Computed values

LuPtAl (No. 62), at the r2SCAN equilibrium geometry, lattice constants ordered b < a < c / LAK / average Fermi velocity: 5.96 ×10⁵ m/s
Mg3Au (No. 194), r2SCAN-relaxed structure / LAK / average Fermi velocity: 10.3 ×10⁵ m/s
LaPtGe (No. 109), r2SCAN-relaxed structure / GGA-PBEsol / average Fermi velocity: 3.86 ×10⁵ m/s
YRh2Si2 (No. 139), r2SCAN-relaxed structure / GGA-PBEsol / average Fermi velocity: 5.55 ×10⁵ m/s
hcp Ca (No. 194), r2SCAN-relaxed structure / GGA-PBEsol / average Fermi velocity: 4.67 ×10⁵ m/s
TaNiTe2 (No. 53), crystal structure from r²SCAN, lattice constants ordered c < b < a / r²SCAN+SOC (remark: without dispersion, so weakly bound layers or chains may lie too far apart) / average Fermi velocity: 2.51 ×10⁵ m/s
sudburyite (PdSb) (P63/mmc), r2SCAN structure / LAK / average Fermi velocity: 10.0 ×10⁵ m/s
alpha-Ta5Si3 (I4/mcm), r2SCAN structure / LAK / average Fermi velocity: 5.81 ×10⁵ m/s
L10 PtZn, r2SCAN-relaxed structure / r²SCAN / average Fermi velocity: 12.7 ×10⁵ m/s
Pd3As (No. 82), r2SCAN-relaxed structure / LAK / average Fermi velocity: 3.67 ×10⁵ m/s
LaPdHg (No. 189), r2SCAN-relaxed structure / HSE / average Fermi velocity: 4.94 ×10⁵ m/s
La2Ni2In (No. 55), structure optimized with r2SCAN, axes chosen so that b > a > c / r²SCAN+SOC / average Fermi velocity: 3.48 ×10⁵ m/s
TiPdGe (No. 62), at the r2SCAN equilibrium geometry, lattice constants ordered b < a < c / r²SCAN+SOC (remark: its Fermi surface is small, so slight doping could change this greatly) / average Fermi velocity: 2.13 ×10⁵ m/s
Ca5Pd6Ge6 (No. 229), r2SCAN-relaxed structure / HSE / average Fermi velocity: 7.75 ×10⁵ m/s
LaPt4In (No. 216), r2SCAN-relaxed structure / GGA-PBEsol / average Fermi velocity: 3.94 ×10⁵ m/s
B2 TiRu (Pm-3m), r2SCAN structure / HSE / average Fermi velocity: 8.09 ×10⁵ m/s
Cs7O (No. 187), r2SCAN-relaxed structure / HSE / average Fermi velocity: 4.21 ×10⁵ m/s
A15 Nb3Ir, r2SCAN-relaxed structure / HSE / average Fermi velocity: 6.62 ×10⁵ m/s
LiAg2Al (No. 225), r2SCAN-relaxed structure / LAK / average Fermi velocity: 13.1 ×10⁵ m/s
SrNi12B6 (No. 166), r2SCAN-relaxed structure / LAK / average Fermi velocity: 3.00 ×10⁵ m/s
YCu2Si2 (No. 139), r2SCAN-relaxed structure / GGA-PBEsol / average Fermi velocity: 8.11 ×10⁵ m/s
BaCuN (No. 15), r²SCAN geometry, b < c < a setting / GGA-PBEsol (remark: its Fermi surface is small, so slight doping could change this greatly; it has a gap, or nearly one, in some functional, so may be no metal) / average Fermi velocity: 2.09 ×10⁵ m/s
LuAlSi (No. 63), r²SCAN geometry, a < c < b setting / HSE / average Fermi velocity: 8.71 ×10⁵ m/s
Mo2CoB2 (No. 71), relaxed using the r2SCAN functional, a the shortest axis and c the longest / LAK / average Fermi velocity: 3.85 ×10⁵ m/s